DFT results

compound & symmetry & case & functional & remark & result \\
\hline
Ni7Sn & #225 & Pt-for-Ni substitution (next to 12 Ni), 1 in 28 & DFT-LDA & doubtful: it includes the strain energy of another functional's geometry & energy of substitution -0.73 eV \\
SrGe2I6 & - & neutral Ge-on-I antisite defect (next to 1 Ge and 2 Sr) in a sheet, 27-atom cell & GGA-PBEsol & - & thickness d from the bottommost to the topmost atom 3.721 angstrom; average outward displacement of the defect's nearest neighbors -0.035 angstrom; max. displacement of host atoms 0.162 angstrom \\
Zr2Pd3NiAl2 & #156 & - & GGA-PBEsol & - & compression modulus 161 GPa \\
YLu3Zn4P4O4 & #6 & - & MACE-MPA-0+D3(BJ) (machine-learned potential) & - & formation energy -1.98 eV per atom \\
AgIn8 & #139 & (101) facet, 8.2 Å film & r²SCAN+SOC & doubtful: the cells may differ in a second way, such as a distortion that only some of them made, so their differences needn't come from the stated change & surface energy σ 0.35 J/m^2 \\
Sr3IrN3 & #176 & neutral interstitial O, 28-atom cell, from the pure elements & r²SCAN & - & formation enthalpy -4.61 eV \\
BiGaSe3 & #11 & (010) facet, 3.9 Å film & r²SCAN & doubtful: it includes the strain energy of another functional's geometry & surface energy σ 0.16 J/m^2 \\
Cu2As2ClF9 & #1 & far pair & HSE06+D3(BJ) & not the ground state; doubtful: it includes the strain energy of another functional's geometry & pair interaction energy E_int (negative values indicate attraction) -0.091 eV \\
Sr2Ag2Ga & #15 & (100) facet, 10.0 Å film & GGA-PBEsol & - & WF 2.53 eV \\
Sr2Pt4Zn3Ga & #115 & - & vdW-DF-cx & - & D(E) averaged from about 0.4 eV below to about 0.4 eV above E_F 0.336 states/eV per atom \\
Ti2MnF9 & #164 & - & HSE & doubtful & computed widest gap in the density of states around E_F 2.119 eV \\
K2ScSbTe4 & P2/m & - & GGA-PBEsol & - & atomic volume 33.2 Å^3/atom \\
Ag3CuIn4Te8 & #81 & Bi-for-Te substitution (next to 1 Ag, 1 Cu and 2 In), 1 in 16 & r²SCAN+rVV10 & - & energy of substitution 1.35 eV \\
MnFe2Pd4Ni5 & P4/mmm & - & PET-OMat-S (machine-learned potential) & - & single-crystal elastic constant C44 116.1 GPa; ν_H 0.100 \\
Sc6Ru4CuAu & #139 & - & SevenNet-0 (machine-learned potential) & - & compression modulus 133 GPa \\
YSc2N3 & Cmcm & - & PET-MAD-S 1.6 (machine-learned potential) & without LO-TO splitting & ω_max(Γ) 601 cm^-1 \\
H2ZnSO5 & C2/c & - & N12-SX & - & computed widest gap in the density of states around E_F 6.835 eV; computed gap between the highest occupied and lowest unoccupied levels 6.835 eV \\
Ni2Se3 & #167 & (0001) facet, 5.2 Å film & GGA-PBEsol & - & mean NN distance 2.279 angstrom; height difference between the highest and lowest nuclei in the film 2.766 angstrom; minimum interatomic distance 2.254 angstrom \\
Ga3Al2As3Sb2 & Cm & Se substituting for As (next to 1 Al and 3 Ga), 1 in 9 & HSE & - & computed widest gap in the density of states around E_F 1.269 eV; computed gap between the highest occupied and lowest unoccupied levels 0.000 eV \\
MgSc2CSb & #10 & Si-for-C substitution, 1 in 6 & HSE & doubtful: it includes the strain energy of another functional's geometry & energy of substitution 2.11 eV \\
Ag6Al & #148 & (0001) facet, 9.3 Å film & GGA-PBEsol & - & D(E) averaged from about 0.2 eV below to about 0.2 eV above E_F 0.323 states/eV per atom \\
BaNi2Si & #194 & - & HSE & - & computed E_g 0.00 eV \\
RbNbCl6 & #148 & - & r²SCAN & doubtful & hole effective mass m_h* harmonically averaged over directions 2.525 m_e \\
Ta3W5C3N5 & #6 & neutral C vacancy (next to 3 Ta and 2 W), 32-atom cell, from the pure elements & PET-MAD-S 1.6 (machine-learned potential) & doubtful: it relaxed to a cell whose proportions differ from the given one's by over 8% & formation enthalpy 1.69 eV \\